DFT results

compound, case, functional, remark, thermochemical threshold at 0 K [eV]
gas-phase dissociative ionization e⁻ + ZnMe(NSi2H6) → Zn(NSi2H6) + CH3⁺ + 2 e⁻, -, CCSD(T)//ωB97X-D3(BJ), not checked against measurements, 13.14
gas-phase ion-pair formation e⁻ + IrCp(C2H4) → Ir(C2H4)⁺ + Cp⁻ + e⁻, -, B2GP-PLYP-D3(BJ)//ωB97X-D3(BJ), not checked against measurements, 9.86
the gas-phase dissociative electron attachment e⁻ + IrOCl4 → IrCl4⁻ + O, -, ωB97M-V//ωB97X-D3(BJ), "not checked against measurements; unsure, as CCSD(T) disagrees", -1.96
reaction (CF₃)₂C=CH₂(g) + e⁻ → CF₃C(CF₂)CH₂(g) + F⁺(g) + 2e⁻, parent molecule: hexafluoroisobutene, ωB97M-V//ωB97X-D3(BJ), -, 22.30
gas-phase dissociative ionization e⁻ + AlH2(OiPr) → AlH2 + OiPr⁺ (rearranged) + 2 e⁻, -, B2GP-PLYP-D3(BJ)//ωB97X-D3(BJ), not checked against measurements, 10.64
gas-phase electron-impact dissociative ionization e + IrO₂Br₂ → IrOBr₂⁺ + O + 2e, -, CCSD(T)//ωB97X-D3(BJ), not checked against measurements; some of this molecule's thresholds have a large triples correction, 12.49
gas-phase dissociative ionization e⁻ + TeMeCl → TeMe + Cl⁺ + 2 e⁻, -, r2SCAN-D4//ωB97X-D3(BJ), not checked against measurements, 15.66
gas-phase dissociative electron attachment e⁻ + Rh(acac)(C4H6) → Rh(C4H6)⁻ + acac, "acac: acetylacetonato, ligand: butadiene", r2SCAN-D4//ωB97X-D3(BJ), not checked against measurements; a ground state's spin is unsure, 4.03
H₂NO⁻ + H dissociation channel of electron attachment to an isolated NH₂OH molecule, parent molecule: hydroxylamine, ωB97M-V//ωB97X-D3(BJ), not checked against measurements, 3.07
the gas-phase dissociative ionization e⁻ + SiFBr → SiBr⁺ + F + 2 e⁻, -, PBE0-D3(BJ)//ωB97X-D3(BJ), not checked against measurements, 13.45
the gas-phase ion-pair formation e⁻ + SiCl3(NEt2) → SiCl2(NEt2)⁺ + Cl⁻ + e⁻, -, r2SCAN-D4//ωB97X-D3(BJ), not checked against measurements, 7.63
W(CO)₄⁻ + NH₃ channel of dissociative attachment to W(CO)₄(NH₃) in the gas phase, -, r2SCAN-D4//ωB97X-D3(BJ), not checked against measurements, -0.60